compound  symmetry  system  theory  result
ordered CdSe0.75S0.25  Pmn2_1  -  r2SCAN+rVV10  net magnetization 0.00 μB/atom
Ti-Mn-Co compound Ti3MnCo4  R-3m  (11-20) surface  r²SCAN  surface formation energy 2.47 J/m^2
BiInTe (bismuth indium telluride)  Pnma  -  r²SCAN  formation enthalpy -0.33 eV per atom
V4Ir4C3 (vanadium iridium carbide)  R-3m  (0001) surface  r²SCAN  surface formation energy 2.17 J/m^2